r²SCAN predicts that neutral V_Zn (4-fold site) in ordered BaMg0.5Zn1.5Al2 (space group P-4m2) (30-atom cell) has a mean radial displacement of the defect's first coordination shell (positive outward) of 0.232 Å and a largest displacement magnitude among host-lattice atoms of 0.258 Å. PBEsol gives neutral Pd_Sn in SnAgPd2 (space group P4/mmm) (32-atom cell) a mean radial displacement of the defect's first coordination shell (positive outward) of -0.007 Å and a largest displacement magnitude among host-lattice atoms of 0.087 Å. r²SCAN gives neutral V_Ir in ZnIr2Hf (space group Fm-3m) (32-atom cell) a mean radial displacement of the defect's first coordination shell (positive outward) of -0.075 Å and a largest displacement magnitude among host-lattice atoms of 0.107 Å. PBEsol predicts that a neutral Te-on-Se antisite (site 2 of 2) in Ge5S2Se2Te (space group Cm) (30-atom cell) has a mean radial displacement of the defect's first coordination shell (positive outward) of 0.085 Å and a largest displacement magnitude among host-lattice atoms of 0.142 Å. r²SCAN predicts that neutral V_Al (site 2 of 4) in Al9TaTi2 (space group Fmmm) (36-atom cell) has a mean radial displacement of the defect's first coordination shell (positive outward) of -0.037 Å and a largest displacement magnitude among host-lattice atoms of 0.141 Å. HSE06 predicts that a neutral Co-on-N antisite in K2NaCoN6O12 (space group Fm-3) (44-atom cell) has a mean radial displacement of the defect's first coordination shell (positive outward) of 0.365 Å and a largest displacement magnitude among host-lattice atoms of 0.368 Å. r²SCAN gives neutral Sb_Sn (6-fold site) in Sn2Ni3Sb2 (space group P1) (35-atom cell) a mean radial displacement of the defect's first coordination shell (positive outward) of -0.013 Å and a largest displacement magnitude among host-lattice atoms of 0.028 Å. r²SCAN predicts that neutral V_Ir in IrRuMo3W3 (space group R3) (32-atom cell) has a mean radial displacement of the defect's first coordination shell (positive outward) of -0.076 Å and a largest displacement magnitude among host-lattice atoms of 0.099 Å. HSE06 gives neutral Pb_Ca in PbCaSr2S4 (space group P2/m) (32-atom cell) a mean radial displacement of the defect's first coordination shell (positive outward) of 0.076 Å and a largest displacement magnitude among host-lattice atoms of 0.078 Å. r²SCAN gives a neutral Al vacancy (next to 8 Al and 2 Fe) in LaFeAl11 (space group P-1) (26-atom cell) a mean radial displacement of the defect's first coordination shell (positive outward) of -0.079 Å and a largest displacement magnitude among host-lattice atoms of 0.220 Å. r²SCAN gives neutral P_Ti in Ti4P3 (space group I-43d) (28-atom cell) a mean radial displacement of the defect's first coordination shell (positive outward) of -0.014 Å and a largest displacement magnitude among host-lattice atoms of 0.247 Å. r²SCAN predicts that a neutral La vacancy (14-fold site) in La3GeN (space group C2/m) (30-atom cell) has a mean radial displacement of the defect's first coordination shell (positive outward) of 0.098 Å and a largest displacement magnitude among host-lattice atoms of 0.549 Å. r²SCAN predicts that neutral V_N in GaBNP (space group Pmc21) (32-atom cell) (remark: doubtful: the result may have an error that comes from the set-up or the analysis) has a mean radial displacement of the defect's first coordination shell (positive outward) of 0.430 Å. r²SCAN predicts that neutral V_As (site 3 of 4) in In7PAs4Sb2 (space group R3m) (42-atom cell) has a mean radial displacement of the defect's first coordination shell (positive outward) of -0.397 Å and a largest displacement magnitude among host-lattice atoms of 1.088 Å. r²SCAN gives neutral Bi_Fe in BiFeO4 (space group Cmmm) (24-atom cell) a mean radial displacement of the defect's first coordination shell (positive outward) of 0.128 Å and a largest displacement magnitude among host-lattice atoms of 0.163 Å. HSE06 gives a neutral Ca-on-Ti antisite in CaTiO3 (space group R-3) (40-atom cell) a mean radial displacement of the defect's first coordination shell (positive outward) of 0.266 Å and a largest displacement magnitude among host-lattice atoms of 0.509 Å.